First-principles data

Formula	Symmetry	Case	Theory	Remark	Work function Φ [eV]
Rb₂NiS₂	Immm	(100) surface plane, 10.3 Å film	GGA-PBEsol	-	2.16
Ti5Rh4Pt	P4/mmm	(101) surface, 11.4 Å film	r²SCAN	-	3.98
LaZrTe₃	C2/m	(001) surface plane, 9.4 Å film	N12	-	4.20
Pt₅Al	C2/m	(100) surface plane, 5.7 Å film	r2SCAN+SOC	-	5.36
AgAuSn	F-43m	(110) surface, 11.3 Å film	HSE	-	4.39
Ta₄AuC₂As	P-6m2	(11-20) surface plane, 8.1 Å film	HISS	-	4.22
LiUN₂	I4₁/amd	(001) surface plane, 8.3 Å film	TASK	-	1.31
Co₈Al	I4/mmm	(001) surface plane, 7.0 Å film	r²SCAN	-	4.37
La3Co3Bi	P63/m	(0001) surface, 6.3 Å film	GGA-PBEsol	-	3.05
Ba₃LaO₄	C2/m	(010) surface plane, 9.4 Å film	r²SCAN	-	2.52
Ta₅VMo₄	P4/mmm	(110) surface plane, 9.0 Å film	r2SCAN+SOC	-	4.72
YPd2Si	P63/mmc	(10-10) surface, 7.3 Å film	GGA-PBEsol	-	3.68
HfSTe	P2/m	freestanding sheet, 1 layer	r2SCAN+D3(BJ)	doubtful	5.00
TiHfTaSe6	Cm	sheet, 2 layers	LDA	-	5.31
Sr₂Ti₂AsSbOF₂	I4mm	(100) surface plane, 6.1 Å film	HSE	-	2.91
PdCu₈	-	thin film exposing the (100) face, about 12 Å thick ({110} on the underlying cubic axes), with Zn for the outermost Cu	WC	-	3.63
Pt₂GeBi	Pbcm	(010) surface plane, 10.9 Å film	HSE12	-	4.44
Zr₆Ru₅Pd	Immm	(001) surface plane, 6.9 Å film	HSE	-	4.26
Mg₄Pt₅Cu	P4/mmm	(101) surface plane, 11.6 Å film	r2SCAN+SOC	-	3.84
Mg2ScPd2	P-3m1	(11-20) surface, 9.0 Å film	GGA-PBEsol	-	3.78
ScTeSe₄	C2/m	freestanding sheet, 2 layers	HSE06+D3(BJ)	doubtful	6.10
Au2Ag8Zn	-	(001) film, about 12 Å thick (on the ordered crystal's own axes), with Cd for the outermost Ag	rMS-RPBEl	-	3.91
Ta2Ni3	P4/nmm	(110) surface, 6.6 Å film	GGA-PBEsol	-	4.71
Ti3Se4	C2/m	(010) surface, 8.7 Å film	GGA-PBEsol	-	4.44
PuNiC₂	Amm2	(010) surface plane, 4.5 Å film	PBEsol+SOC	-	3.70
BaPdNiGa	R3m	(11-20) surface plane, 4.3 Å film	LDA	-	3.19
Co₄Ni₃	Immm	(100) surface plane, 4.9 Å film	r2SCAN+rVV10	-	4.59
Ti₂InN	P6₃/mmc	(10-10) surface plane, 5.3 Å film	GGA-PBEsol	-	4.02
MgRhNiIn	F-43m	(110) surface, 6.6 Å film	r2SCAN+rVV10	-	4.38
MgScIrNi	F-43m	(110) surface, 4.4 Å film	r²SCAN	-	3.60
MgYAl₄	Immm	(100) surface plane, 11.2 Å film	LDA	-	4.21
Ti3MoCo2	P4/mmm	(101) surface, 5.7 Å film	r²SCAN	-	4.05